DFT results

According to PBEsol, the zirconium niobium indium carbide ZrNbInC [P$\bar{3}$m1] has a bulk modulus of 149 GPa.
According to HSE06, the thallium nickel scandium fluoride TlNiScF$_{6}$ [P312] has a calculated band gap of 5.73 eV.
According to SOGGA, Ba$_{3}$Fe$_{3}$Si$_{2}$TaO$_{14}$ [P321] (parallel (FM) spin order) (remark: doubtful: the cell isn't fully relaxed) has a net magnetic moment of 0.65 μB/atom.
At the PBEsol level, Sc4Fe [I4/m] (-1.5% uniaxial strain along [001]) shows a calculated band gap of 0.00 eV.
At the r2SCAN-L level, Al2BN2As [P3m1] shows a density of states within about 0.4 eV of the Fermi level of 0.100 states/eV per atom.
According to PET-MAD-S 1.6 (machine-learned potential), cuprous telluride (Cu$_{2}$Te) [P4/nmm] (remark: doubtful: it includes the strain energy of another functional's geometry) has an energy relative to the C2/m structure of 111.0 meV/atom.
According to PBEsol, NiPtCu6 [P4/mmm] has a formation energy of -0.05 eV/atom.
At the HSE06+D3(BJ) level, the zirconium niobium tungsten sulfide Zr$_{2}$NbWS$_{8}$ [Imm2] shows a calculated band gap of 0.00 eV.
According to r2SCAN+D3(BJ), C$_{5}$H$_{10}$N$_{2}$Te$_{2}$ [C2/c] has a hole mass (harmonic mean over directions) of 1.004 m_e.
According to SG4, the magnesium tin selenide Mg$_{2}$SnSe$_{4}$ [I$\bar{4}$2m] (remark: without LO-TO splitting) has a highest zone-center phonon frequency of 276 cm-1.
According to PET-MAD-S 1.6 (machine-learned potential), the W-Cr compound WCr$_{10}$ [C2/m] has a volume of 12.0 Å³/atom.
According to SevenNet-l3i5 (machine-learned potential), the Co-Cu compound CoCu [Pm$\bar{3}$m] (remark: without LO-TO splitting) has a highest zone-center phonon frequency of 279 cm-1.
At the PBEsol level, the tantalum sulfide Ta$_{9}$S$_{8}$ [P1] shows a density of states within about 0.4 eV of the Fermi level of 0.414 states/eV per atom.
According to PBEsol, the Ti-Mn-Au compound Ti$_{4}$MnAu$_{3}$ [P4/mmm] has a density of states within about 0.2 eV of the Fermi level of 0.923 states/eV per atom, a spin polarisation near the Fermi level of -2.75 % and a largest spin moment on one atom of 0.306 μB.
At the r2SCAN+rVV10 level, the zirconium chromium selenide ZrCrSe$_{4}$ [P2/m] shows a density of 5.561 g/cm³, a mean distance to the nearest neighbour of 2.560 Å, a lattice constant a of 5.978 Å, a lattice constant b of 3.682 Å, a lattice constant c of 6.228 Å and a β of the conventional cell of 90.14 °.
At the PBEsol level, the Sr-Al-Sn compound Sr$_{4}$Al$_{5}$Sn [Amm2] (at the lattice parameters of Sr$_{4}$Al$_{5}$Ga) shows a density of states within about 0.2 eV of the Fermi level of 0.575 states/eV per atom, a shear modulus (Hill average) of 25.02 GPa, a Young's modulus (Hill average) of 62.51 GPa, a Poisson's ratio (Hill average) of 0.249, a longitudinal speed of sound in a polycrystal of 4.651 km/s and a transverse speed of sound in a polycrystal of 2.688 km/s.
According to r2SCAN, the V-Ni-Pt compound V$_{6}$Ni$_{3}$Pt [Amm2] has a volume of 12.5 Å³/atom.
At the r2SCAN level, cesium manganese tribromide (CsMnBr$_{3}$) [Pm$\bar{3}$m] (at the lattice parameters of CsMnCl$_{3}$) shows a hole mass (harmonic mean over directions) of 0.749 m_e and a largest spin moment on one atom of 4.342 μB. Measurements on unstrained CsMnBr3 (CsNiCl3 type, P63/mmc) find an ordered moment of 3.5 μB (for Mn, 4.5 K).
At the rVV10 level, the iridium germanide Ir$_{3}$Ge [Pm$\bar{3}$m] shows a lowest optical phonon at the zone centre (negative if imaginary) of 42.08 cm⁻¹.
At the r2SCAN level, ordered K$_{2}$CuAs$_{0.5}$Sb$_{0.5}$ [Amm2] (ε_[100] = -3%, uniaxial) shows a hole mass (harmonic mean over directions) of 1.736 m_e.
According to TASK, ordered Fe$_{2}$Ga$_{0.5}$Al$_{2.5}$ [P4/mmm] (FM state) has a density of states within about 0.4 eV of the Fermi level of 0.779 states/eV per atom, a spin polarisation near the Fermi level of -60.97 % and a largest spin moment on one atom of 2.322 μB.
At the PET-OMat-S (machine-learned potential) level, ordered WMn$_{2}$Ge$_{0.5}$Si$_{0.5}$ [P4/mmm] shows a shear modulus (Hill average) of 105.4 GPa, a Young's modulus (Hill average) of 278.1 GPa, an elastic constant C11 of 396.5 GPa, an elastic constant C12 of 198.7 GPa, an elastic constant C13 of 165.0 GPa and an elastic constant C33 of 455.6 GPa.
According to LDA, ScGeTaO$_{6}$ [P4$_{2}$nm] has a calculated band gap of 2.18 eV.
According to HSE06+D3, ordered In$_{0.75}$Ga$_{0.25}$Se$_{0.75}$S$_{0.25}$ [Cm] (biaxially strained by +1% in the (100) plane) has a calculated band gap of 1.25 eV.
At the MS-PBEl level, the hafnium vanadium tungsten oxide HfV$_{2}$WO$_{10}$ [P4] (at a pressure of 10 GPa) shows an onset of strong absorption (10 per μm) of 3.443 eV, a reflectance at 589 nm of 21.07 %, a refractive index at 589 nm of 2.696, an extinction coefficient at 589 nm of 0.051, a refractive index at 193 nm of 2.039 and an extinction coefficient at 193 nm of 1.203.
According to r2SCAN, PtCuPTe$_{2}$ [Cmc2$_{1}$] (biaxially strained by +1% in the (100) plane) has a density of states within about 0.2 eV of the Fermi level of 0.231 states/eV per atom, an energy relative to the unstrained cell of 2.166 meV/atom and a mean in-plane stress, positive in tension of 1.571 GPa.
According to SCAN, Tl2Cu2STe [Amm2] has a formation energy of -0.19 eV/atom.
At the HSE06 level, Fr2NaLiSe2 [P-4m2] shows a calculated smallest direct gap of 2.763 eV and a hole mass (harmonic mean over directions) of 0.998 m_e.
At the HSE06 level, wurtzite-stannite copper zinc silicon sulfide (ε_[001] = +1.5%, uniaxial) shows a calculated smallest direct gap of 2.674 eV and a median energy of the optical transitions of 7.364 eV. In the lab, unstrained Cu2ZnSiS4 (wurtz-stannite, Pmn21) shows a smallest direct gap of 3.32 eV (300 K).
According to DD-PBE0, C$_{4}$H$_{9}$NO$_{3}$ [P2$_{1}$2$_{1}$2$_{1}$] has a calculated smallest direct gap of 9.419 eV.
According to r2SCAN, the zirconium niobium magnesium carbide Zr$_{3}$NbMg$_{2}$C$_{2}$ [P$\bar{3}$m1] (P3m1 configuration, 0% heteroatomic pairs) has a formation energy of -0.50 eV/atom.
According to r2SCAN+SOC, Ti$_{3}$Si$_{5}$Ge [C2] has a density of states within about 0.2 eV of the Fermi level of 0.390 states/eV per atom.